DFT results

* the aqueous equilibrium [ZrCl5(H2O)]⁻ + Cl⁻ ⇌ [ZrCl6]²⁻ + H2O: ωB97M-V/SMD//B3LYP-D4 with no outer waters (remark: this method missed its lab check; the method's mean absolute error on like measurements is 8.1 log units) log10 of the association constant at 25 °C 4.5, standard Gibbs energy of reaction (Δ_rG°) at 25 °C -25.8 kJ mol⁻¹
* SiI3* → SiI2* + I* on the Si-terminated NiSi2(111) surface: harmonic transition-state theory on rev-vdW-DF2 (remark: this method missed its lab check on barriers; an earlier saddle may be higher; no saddle was found on the path; a reactant or product has no intact minimum) log10 k_fwd (s⁻¹) at 200 °C 12.8, log10 k_fwd (s⁻¹) at 300 °C 13.0, log10 k_fwd (s⁻¹) at 400 °C 13.1
* moly disilicide [I4/mmm, tetragonal], Si-site W (W_Si): RPBE + defect scattering theory (remark: not checked against measurements; only the initial slope, as a whole at.% may add far less; may not be converged with the cell's size) Tr(Δρ_0)/(3c) (c → 0) 70.2 μΩ cm per at.%
* aqueous reaction Si(OCH3)3(CH2OC(O)(C(CH3)(=CH2))) + H2O → Si(OH)(OCH3)2(CH2OC(O)(C(CH3)(=CH2))) + CH3OH, in pure water, 1 M undissociated molecules, continuum solvation only: PBE0-D3(BJ)/SMD//B3LYP-D4 (remark: checked against only a few measurements) Gibbs free energy of reaction at 25 °C -14.7 kJ mol⁻¹
* 4H-carborundum, N interstitial (N_i), 4H polytype, neutral, 1 unpaired electron, 1e20 defects/cm³: PBEsol (partly with r2SCAN force constants) + T-matrix and Boltzmann transport (remark: the same calculation in r2SCAN missed its lab check; leaves out scattering by the defect's spin or reorientation; from a small supercell, whose images affect the defect strongly) average phonon-defect scattering rate at 2 THz due to force-constant changes only 0.41 ns⁻¹, average phonon-defect scattering rate at 3 THz due to force-constant changes only 2.9 ns⁻¹, average phonon-defect scattering rate at 4 THz due to force-constant changes only 16 ns⁻¹, average phonon-defect scattering rate at 6 THz due to force-constant changes only 110 ns⁻¹, average phonon-defect scattering rate at 8 THz due to force-constant changes only 99 ns⁻¹, average phonon-defect scattering rate at 12 THz due to force-constant changes only 61 ns⁻¹
* amorphous SiO2 with a surface Si-CH3 density of 4.1 nm⁻², O atom (in a molecule with no bond to the surface; bonded to C and Si; one of 4 alike) of intact adsorbed Si(OEt)4, adsorption density 0.69 nm⁻²: PBEsol ΔSCF on r2SCAN+rVV10 geometries (remark: not checked against measurements; one small patch, and a learned potential made the glass) O 1s CLS (ref. O bonded to C and Si in Si(OEt)4 gas) -0.85 eV
* solid Rh(nbd)(C5H5), molecular crystal, SG C2/c, 8 f.u./primitive cell, hypothetical packing from the Co analog, disordered structure modeled as ordered: rev-vdW-DF2 mean Rh-C bond length 2.199 Å, closest approach of carbon and hydrogen atoms in different molecules 2.64 Å, shortest intermolecular d(H···H) 2.15 Å, shortest intermolecular d(C···C) 3.52 Å, closest approach of rhodium and carbon atoms in different molecules 4.03 Å
* bridged organosilica glass (SiCOH) with 25% CH2 and 75% O bridges (simulated as Si32C16O48H32), reaction Si-C + H2 → Si-H + H-C of one molecule with one Si-C bond, attack on Si bonded to 1 O and 3 C, cleaving one typical 1.87 Å bond to C that carries 2 H and 2 Si, at 109°, 110° and 116° to that bond: PBE0-D3(BJ) on r2SCAN+rVV10 geometries (remark: not checked against measurements; the glass is a bond-switching model) ΔE(free molecule + empty glass → pre-reaction complex) -0.11 eV
* bare (0001) face of ruthenium, reaction Ru(tmm)(CO)3 → Ru(tmm)(CO)2* + CO* (Ru(tmm)(CO)3 = tricarbonyl(trimethylenemethane)ruthenium) at a full inhibitor layer of C6H6 (bound by C6H6 → C6H6*; 2.5 per nm²), A = 1.57 nm² per cell: r2SCAN+rVV10 (remark: includes a rearrangement of the surface; the inhibitors move aside, over an unknown barrier) shorter of the two reacting Ru-C distances at the TS 1.90 Å, reacting Ru-C distance at the transition state (longer of two) 2.45 Å, reacting Ru–Ru distance in the transition state 3.15 Å
* gas-phase reaction SiCl(CH3)3 + Si(NH2)4 → Si(CH3)3(NH2) + SiCl(NH2)3, second reactant: a molecular model of an amino group; surface modeled: silicon nitride: ωB97X-D3(BJ) Si–Cl interatomic distance for the bond that reacts in the first reactant 2.08 Å, Si–Cl Mayer bond order in the first reactant (reacting bond) 1.09, q(Si) (Hirshfeld, reactant 1) 0.39 e, separation between the Si and N atoms of the second reactant's reacting bond 1.72 Å, Mayer bond index for the Si-N bond that reacts in the second reactant 1.18, Hirshfeld charge of the silicon atom in the second reactant 0.46 e
* (01-12)-oriented InF3 surface, reaction In* + 3 F* + 2 Hacac(g) → In vacancy + InF(acac)2(g) + 2 HF(g) at a top In atom (originally bonded to 6 F), surface area of 1.17 nm² per cell: RPBE//r2SCAN+rVV10 (remark: r2SCAN+rVV10 missed its lab check on which materials etch) overall reaction energy, normalized per atom removed 2.65 eV
* Y-doped tetragonal (P42/nmc) HfO2 with Y on 12.5% of cation sites and compensating vacancies on 3.12% of O sites, relaxed lattice parameters and positions (zero stress), one Hf28Y4O62 SQS, no configurational averaging: r2SCAN+rVV10 (remark: the tetragonal cell is distorted, and is tetragonal only on average) minimum pseudocubic lattice parameter 5.102 Å, median of the three pseudocubic lattice parameters 5.105 Å, long-axis lattice parameter of the pseudocubic cell 5.125 Å
* self-trapped holes (a peroxide at charge +2) in amorphous In-Ga-Zn oxide (In:Ga:Zn = 1:4:1), on atoms within a few Å of an O site at the top of the valence band, originally bonded to Ga at 1.84 Å, Zn at 2.04 Å, Ga at 2.18 Å, In at 2.27 Å: HISS (remark: a learned potential made the glass; not checked against measurements, and a related check on crystals missed; a single hole may be bound too weakly; one site in one model; includes a lasting rearrangement of the glass) (+1/+2) CTL below the CBM 2.09 eV, (0/+1) CTL below the CBM 2.55 eV, (+1/+2) CTL above the VBM 1.73 eV, (0/+1) CTL above the VBM 1.26 eV
* amorphous Ga2O3 (a-Ga2O3), O atom (neighbours Ga at 1.82 Å (which has 4 O), Ga at 1.84 Å (5 O), Ga at 1.85 Å (4 O)), quenched structure 1, no defects, broadening of 1 eV, energy axis shifted so the ZnO peak matches experiment: r2SCAN with a full core hole (remark: such values missed their lab check; a learned potential made the glass) O K-edge onset energy (σ = 0.25 Mb) 533.62 eV, O K-edge absorption centroid position in the 528–548 eV window 539.24 eV, X-ray absorption peak energy E_p (O K edge, 1st of 2 peaks) 537.7 eV, hν at the 2nd of 2 O K-edge absorption maxima 545.0 eV
* Si-C bond breaking by HF2⁻ in the water-solvated Si(CH3)3-CH3 cluster model of a low-permittivity organosilicate, with 3 extra water molecules treated explicitly, 1 mol L⁻¹ etchant, direct pathway involving no adduct: ωB97M-V/C-PCM//B3LYP-D4 (remark: this method missed its lab check; the change with temperature is unreliable; B3LYP-D4 and ωB97M-V disagree, so the saddle may be misplaced) log10 of the per-bond transition state theory rate in s⁻¹ at 80 °C in 1 M etchant -15.9
* vacancy-compensated Al-doped Hf0.5Zr0.5O2 in the antipolar Pbca structure, 6.25% Al on cation sites, 1.56% V_O on O sites, in-plane cell vectors of the polar phase's (111) plane scaled by +2% biaxial strain, own orientation of lowest energy, one special quasi-random Hf15Zr15Al2O63 cell: DFT (PBEsol) (remark: not checked against measurements) minimum pseudocubic lattice parameter 5.036 Å, median of the three pseudocubic lattice parameters 5.087 Å, long-axis lattice parameter of the pseudocubic cell 5.248 Å